Calculated properties

Q: What does DFT (LDA) give for Ca2H2Br (space group P-3m1)?
A: The calculated E_g is 0.0 eV.

Q: What does a calculation of effective masses (r2SCAN on HSE06's structure, without spin-orbit coupling) give for Lu2Cu2HgSe5 (space group R3m)?
A: The smallest principal effective mass of holes is 0.673 m₀, the highest hole effective mass in any crystal direction is 11.307 m₀ and the VB1–VB2 splitting at the VBM is 0.00 eV.

Q: What does DFT (r2SCAN) give for AlBr2O4(ClO2) (space group P1)?
A: The ρ_calc is 2.99 g cm⁻³, the energy relative to competing phases is 358 meV per atom and the cohesive energy is 2.96 eV/atom.

Q: What does r2SCAN, from the optical spectrum give for SrGa3Ge (space group I4mm)?
A: The free-carrier plasma frequency ω_p is 5.25 eV.

Q: What does DFT (r2SCAN) give for TcGe (space group Pm-3m)?
A: The enthalpy of formation is 0.0 eV/atom.

Q: What does r2SCAN+rVV10 give for NaAgSe (space group P4/nmm)?
A: The highest hole effective mass in any crystal direction is 1.52 m₀, the VB1–VB2 splitting at the VBM is 0.00 eV, the minimum CB to CB+1 separation ΔE_min around the CBM is 3.01 eV, the minimum VB1–VB2 splitting over states near the VBM is 0.00 eV, the average effective mass of the heavier carrier is 0.64 m₀ and the e–h directional contrast is 1.9.

Task: estimate the r2SCAN+rVV10 result for LuAg3Sc2S6 (space group P-31m).
Answer: enthalpy of formation -1.5 eV/atom

Q: What does DFT (r2SCAN) give for IrBeAl (space group P4/nmm)?
A: The total magnetic moment per atom is 0.0 Bohr magnetons per atom.

Q: What does r2SCAN+rVV10 give for BaMg2PdH8 (space group P-3m1)?
A: The ρ_calc is 3.81 g cm⁻³, the energy relative to competing phases is 114 meV per atom, the cohesive energy is 2.69 eV/atom and the Fermi-level density of states is 0.10 per eV per atom.

Q: What does DFT (r2SCAN) give for LiBiO2 (space group Ibam)?
A: The electron effective mass m* is 0.35 m₀.

Q: What does r2SCAN, of the electrons alone, at long wavelengths give for YAlSe3 (space group C2/m)?
A: The index of refraction (n) is 2.437 and the double refraction is 0.065.

Q: What does r2SCAN+rVV10 give for BaIn2Te4 (space group Cccm)?
A: The highest hole effective mass in any crystal direction is 1.15 m₀, the VB1–VB2 splitting at the VBM is 0.02 eV, the minimum CB to CB+1 separation ΔE_min around the CBM is 0.92 eV, the minimum VB1–VB2 splitting over states near the VBM is 0.00 eV, the magnitude of the exchange splitting of the conduction band edge is 0.00 eV and the depth of the highest opposite-spin valence state below the valence band maximum is 0.00 eV.